Simulation summary

compound, space group, case, theory, remark, result
monoclinic HfO2, P21/c, "C on O's site next to Ta on Hf's site, charge -2, spin 1/2, on the O site with 4 Hf at a mean 2.20 Å, about C1 symmetry, nucleus: Ta with 1 C at 2.03 Å and 6 O at 2.08 to 2.28 Å, part of the defect and with the most spin", r²SCAN on HSE06 geometries, -, integrated spin magnetization in the atom's Voronoi volume 0.545 electrons
4H-SiC, -, "complex of a boron substitutional on silicon and fluorine at an interstitial site (B_Si–F_i), 4H polytype, charge -1, spin 1/2, on the quasi-cubic site of Si, about C1 symmetry, nucleus: Si with 4 C at 1.83 to 1.91 Å, 1.83 Å from the atom with the most spin", PBEsol on HSE06 geometries, this charge is never the stable one, integrated spin magnetization in the atom's Voronoi volume 0.011 electrons
diamond cubic Si, -, "complex of substitutional bismuth and substitutional tellurium (Bi_Si–Te_Si), charge 0, spin 1/2, about C3v symmetry, nucleus: Si with 4 Si at 2.36 Å, 4.48 Å from the atom with the most spin, mean of 3 alike, the higher in isotropic coupling's size of 2 such", PBEsol on HSE06 geometries, probably depends on the cell's size, integrated spin magnetization in the atom's Voronoi volume 0.003 electrons
zincblende SiGe, F-43m, "complex of a tin substitutional on germanium and a missing silicon atom (Sn_Ge–v_Si), an ordered alloy, charge 0, spin 1, about C3v symmetry, nucleus: Ge with 3 Si at 2.40 to 2.45 Å, with the most spin, mean of 3 alike", DD-PBE0 on HSE06 geometries, the ground state is unsure; probably depends on the cell's size, integrated spin magnetization in the atom's Voronoi volume 0.219 electrons
beta-Si3N4, -, "rhenium substitutional on silicon (Re_Si), charge +2, spin 1/2, about Cs symmetry, nucleus: Si with 4 N at 1.70 to 1.78 Å, 3.03 Å from the atom with the most spin, mean of 2 alike", r²SCAN on HSE06 geometries, -, integrated spin magnetization in the atom's Voronoi volume 0.011 electrons
α-quartz SiO2, P3221, "complex of a magnesium substitutional on silicon and lithium at an interstitial site (Mg_Si–Li_i), charge 0, spin 1/2, about C1 symmetry, nucleus: Si with 4 O at 1.59 to 1.67 Å, 1.67 Å from the atom with the most spin", DD-PBE0 on HSE06 geometries, -, integrated spin magnetization in the atom's Voronoi volume -0.008 electrons
cubic Y2O3, -, "complex of a silicon substitutional on yttrium and a missing yttrium atom (Si_Y–v_Y), charge -1, spin 1/2, on the Y site with 6 O at a mean 2.28 Å and the Y site with 6 O at a mean 2.28 Å, about C1 symmetry, nucleus: Si with 4 O at 1.65 to 1.69 Å, part of the defect, 3.04 Å from the atom with the most spin", DD-PBE0 on HSE06 geometries, this charge is never the stable one, integrated spin magnetization in the atom's Voronoi volume -0.003 electrons
zinc-blende GaAs, F-43m, "interstitial Fe, charge +1, spin 3/2, about C3v symmetry, nucleus: Ga with 4 As at 2.41 to 2.53 Å and 1 Fe at 2.56 Å, 2.56 Å from the atom with the most spin, mean of 3 alike", DD-PBE0 on HSE06 geometries, -, integrated spin magnetization in the atom's Voronoi volume -0.002 electrons
α-Ge, -, "complex of substitutional antimony and the vacancy (Sb_Ge–v_Ge), at the measured lattice, charge 0, spin 1/2, about Cs symmetry, nucleus: Ge with 4 Ge at 2.45 to 2.46 Å, 4.09 Å from the atom with the most spin, mean of 2 alike", r²SCAN on HSE06 geometries, -, integrated spin magnetization in the atom's Voronoi volume 0.037 electrons
hexagonal La2O3, P-3m1, "Co on La's site, charge +1, spin 5/2, about C3v symmetry, nucleus: La with 7 O at 2.32 to 2.72 Å, 3.35 Å from the atom with the most spin, mean of 3 alike", DD-PBE0 on HSE06 geometries, -, integrated spin magnetization in the atom's Voronoi volume -0.001 electrons
HfZrO4, Pc, "complex of a gallium substitutional on hafnium and a tungsten substitutional on hafnium (Ga_Hf–W_Hf), polar orthorhombic phase, Hf and Zr in alternate (001) planes, charge 0, spin 1/2, about C1 symmetry, nucleus: Hf with 7 O at 2.02 to 2.27 Å, 3.77 Å from the atom with the most spin", PBEsol on HSE06 geometries, -, integrated spin magnetization in the atom's Voronoi volume 0.005 electrons
zinc-blende GaP, F-43m, "N on P's site next to interstitial H, charge 0, spin 1/2, about C3v symmetry, nucleus: P with 4 Ga at 2.36 Å, 9.97 Å from the atom with the most spin, mean of 3 alike", r²SCAN on HSE06 geometries, -, integrated spin magnetization in the atom's Voronoi volume 0.002 electrons
α-Al2O3, R-3c, "Pd on Al's site, charge -1, spin 1, about C3 symmetry, nucleus: Pd with 6 O at 2.07 to 2.18 Å, part of the defect and with the most spin", HSE06 hybrid DFT, -, integrated spin magnetization in the atom's Voronoi volume 1.390 electrons; PAW-sphere s spin population of the atom -0.002 electrons; p-orbital spin population in the atom's PAW sphere -0.003 electrons; atomic d spin population ρd (PAW sphere) 1.389 electrons
beta-Ga2O3, -, "complex of a sulfur substitutional on oxygen and a zinc substitutional on gallium (S_O–Zn_Ga), charge 0, spin 1/2, on the Ga site with 4 O at a mean 1.84 Å and the O site with 3 Ga at a mean 1.91 Å, about Cs symmetry, nucleus: Ga with 5 O at 1.94 to 2.12 Å and 1 S at 2.32 Å, 2.32 Å from the atom with the most spin, mean of 2 alike", r²SCAN on HSE06 geometries, this charge is never the stable one, integrated spin magnetization in the atom's Voronoi volume -0.004 electrons
HfSiO4, I41/amd, "vacancy of Si, charge +2, spin 2, about Cs symmetry, nucleus: O with 1 Si at 1.63 Å and 2 Hf at 2.13 to 2.32 Å, 2.2 Å from the atom with the most spin", r²SCAN on HSE06 geometries, "a lower, rearranged state exists; the state is in doubt", integrated spin magnetization in the atom's Voronoi volume 0.117 electrons
monoclinic ZrO2, P21/c, "C on O's site next to Mg on Zr's site, charge +1, spin 1/2, on the O site with 3 Zr at a mean 2.09 Å, about C1 symmetry, nucleus: Mg with 4 O at 1.95 to 2.05 Å and 1 C at 2.10 Å, part of the defect, 2.1 Å from the atom with the most spin", r²SCAN on HSE06 geometries, this charge is never the stable one, integrated spin magnetization in the atom's Voronoi volume 0.077 electrons